Calculated properties

Task: estimate the rev-vdW-DF2 result for the band of the Si-N stretch of NH2 bonded to Hf and Si (mixed with the motion of the slab's own bonds; 4 modes per cell) at the reacting site after the step N-H* + Hf(OMe)4 → N-Hf(OMe)3* + MeOH on NH2/NH-terminated β-Si3N4(0001) (6.0 NH2 nm⁻², 6.0 NH nm⁻²) (computational cell 1.5 nm² in area) (remark: not checked against measurements; the product may have lower forms).
Answer: out-of-plane IR intensity per cell 230 km/mol

Q: What does r2SCAN molecular dynamics give for one impact of a neutral 25 eV H atom on bare Si(100) p(2x2) slab with tilted dimers (perpendicular incidence, nominal impact point 0.1 Å from the topmost Si, incidence axis 0.10 Å from Si in the top layer and 1.82 Å from Si 1.4 Å below that layer, Ts = 0 K) (remark: the pseudopotentials make the closest collision's repulsion too low; one trajectory, not a mean)?
A: The maximum penetration depth of H below the topmost surface atom (negative if above it) is -0.63 Å, the projectile–Si d_min over the whole run is 0.65 Å and the max. recoil KE of any Si slab atom is 3.64 eV.